Computed values

decomposition of adsorbed Ru(CO)5 to adsorbed Ru(CO)4 and CO over the ruthenium (0001) surface with 7.5 preadsorbed CO per square nanometer, A = 1.59 nm² / r2SCAN+rVV10//rev-vdW-DF2 (remark: the same calculation in rev-vdW-DF2 missed its lab check on clean surfaces' barriers; the saddle has no imaginary mode on a rigid slab) / energy of the activated complex relative to the reactant in the gas phase -3.77 eV / transition-state energy relative to that on the clean surface, both referenced to the gas phase 1.46 eV
the reaction Mo(CH2CHCH2)Cp(CO)2* → MoCp(CO)2* + CH2CHCH2* on Mo(321) precovered with 6.6 CO per nm², 1.67 nm² cell / rev-vdW-DF2 (remark: this method missed its lab check on clean surfaces' barriers; the barrier may be far too high, as the path may not begin at the reactant's lowest pose; any barrier to entering the layer is left out; the saddle is mainly another motion than the bond's breaking) / energy of the activated complex relative to the reactant in the gas phase -3.07 eV
dissociation of adsorbed O2 into 2 adsorbed O on Rh(211) precovered with 1.7 MeCp per nm², A = 1.78 nm² / r2SCAN+rVV10//rev-vdW-DF2 (remark: the same calculation in rev-vdW-DF2 missed its lab check on clean surfaces' barriers; the layer has a lower arrangement that the search missed; counts from the reactant's rearranged layer; the top may be too high, as its layer is in a higher form than the reactant's; any barrier to entering the layer is left out; the slab's lower magnetic state isn't used) / energy of the activated complex relative to the reactant in the gas phase -2.05 eV
reaction Ir(MeCp)(chd)* → Ir(cyclo[CH2CHCHCHCHCH])(MeCp)* + H* on Ir(211) precovered with 7.7 NH per nm², 1.82 nm² cell, chd: 1,3-cyclohexadiene / rev-vdW-DF2 (remark: this method missed its lab check on clean surfaces' barriers; the barrier may be far too high, as the path may not begin at the reactant's lowest pose; the barrier may be too low, as DFT didn't follow the whole path; DFT didn't follow the whole path) / energy of the activated complex relative to the reactant in the gas phase -0.16 eV
reaction Ti(CH3CH(CH3)O)4* → Ti(CH3CH(CH3)O)3(CH3C(CH3)O)* + H* on Si-terminated C54-TiSi2(111) precovered with 7.7 Cl per nm², A = 1.82 nm² / rev-vdW-DF2 (remark: this method missed its lab check on clean surfaces' barriers; the surface itself rearranges; the layer rearranges into a higher form than its reference, and a lower one may exist; may include a further rebuilding of the surface; any barrier to entering the layer is left out) / energy of the activated complex relative to the reactant in the gas phase 0.63 eV
reaction TiCpCl3* → Ti(cyclo[CCHCHCHCH])Cl3* + H* on Al-terminated Al3Ti(110) precovered with 7.1 CH3 per nm², A = 1.4 nm² / r2SCAN+rVV10//rev-vdW-DF2 (remark: the same calculation in rev-vdW-DF2 missed its lab check on clean surfaces' barriers; the layer has a lower arrangement that the search missed; the search may have missed a lower arrangement of the layer; the layer is metastable) / energy of the activated complex relative to the reactant in the gas phase 1.63 eV